Simulation summary

compound	space group	method	volume [Å³/atom]
AlBN2	P-6m2	vdW-DF-cx	10.7